{"formula": "RhAu8", "sg": "I4/mmm", "case": "-1.5% uniaxial strain along [001]", "xc": "DFT-PBEsol", "mean density of states in a window of roughly ±0.2 eV centred on EF [states/eV per atom]": 0.531, "total energy per atom referenced to zero strain [meV per atom]": 0.344, "axial stress under uniaxial loading (tensile positive) [GPa]": -0.469}
{"formula": "Heusler MnFe2Si", "case": "biaxially strained by -2% in the (001) plane", "xc": "PBEsol+SOC", "mean density of states in a window of roughly ±0.2 eV centred on EF [states/eV per atom]": 0.844, "highest spin moment of any atom [Bohr magnetons]": 2.357, "maximum on-site orbital magnetic moment (absolute value) [Bohr magnetons]": 0.010}
{"formula": "LaMnTiSn2", "sg": "I-4m2, tetragonal", "xc": "PBEsol+DMFT", "largest screened d-shell local moment in the paramagnetic phase [Bohr magnetons]": 3.149, "largest instantaneous d-shell magnetic moment [Bohr magnetons]": 3.398}
{"formula": "Ti3Ru4Ir2Al3", "sg": "P-3m1, trigonal", "xc": "TM", "remark": "doubtful: the average over energy may be far from the value at the Fermi level itself, and can even change the other way", "mean density of states in a window of roughly ±0.4 eV centred on EF [states/eV per atom]": 0.504}
{"formula": "Sb3Ga2N5", "sg": "I-4m2, tetragonal", "xc": "SevenNet-l3i5 (machine-learned potential)", "lowest optical-branch frequency at the BZ center (negative for an imaginary mode) [1/cm]": -27.04}
{"formula": "Hf2ZrSiO8", "sg": "P-42m, tetragonal", "xc": "DFT-PBEsol", "calculated bandgap [eV]": 3.88}
{"formula": "Zn2In2S2Se3", "sg": "P-3m1", "xc": "DFT (LDA)", "second-order elastic constant C33 [GPa]": 90.47, "second-order elastic constant C44 [GPa]": 15.79, "Poisson's ratio (Voigt–Reuss–Hill average)": 0.317}
{"formula": "Mo15Sn2Se19", "sg": "R-3c, rhombohedral", "case": "-3% (0001) biaxial strain, out-of-plane dimension fixed", "xc": "DFT (r2SCAN)", "remark": "without LO-TO splitting", "highest Γ-point phonon frequency [1/cm]": 316}
{"formula": "rock-salt TiO", "xc": "hybrid DFT (HSE06)", "remark": "doubtful: it includes the strain energy of another functional's geometry", "formation enthalpy [eV per atom]": -2.32, "experimental value": "formation enthalpy -519.7 kJ/mol (cubic, 298 K)"}
{"formula": "Sn5Ge2C3", "sg": "R3m, rhombohedral", "xc": "MACE-MPA-0 (machine-learned potential)", "V/N [Å³ per atom]": 21.2}
{"formula": "Sn5C4O", "sg": "R-3m", "xc": "MACE-MPA-0 (machine-learned potential)", "V/N [Å³ per atom]": 13.9}
{"formula": "In3GaP3As", "sg": "P3m1, trigonal", "xc": "DFT (LDA)", "formation enthalpy [eV per atom]": -0.21}
{"formula": "Pb3GeS3Se", "sg": "R3m, rhombohedral", "xc": "PET-OMAD-S (machine-learned potential)", "lowest optical-branch frequency at the BZ center (negative for an imaginary mode) [1/cm]": -61.63}
{"formula": "SnPdTe3Se", "sg": "P3m1, trigonal", "xc": "PBEsol+DMFT", "largest screened d-shell local moment in the paramagnetic phase [Bohr magnetons]": 0.014, "largest instantaneous d-shell magnetic moment [Bohr magnetons]": 0.847, "effective mass enhancement": 1.009}
{"formula": "Cd3Al2P4", "sg": "C2/c, monoclinic", "xc": "DFT-PBEsol", "V/N [Å³ per atom]": 21.5}
{"formula": "MoIrSi", "sg": "P-62m", "xc": "OFR2", "mean density of states in a window of roughly ±0.2 eV centred on EF [states/eV per atom]": 0.887}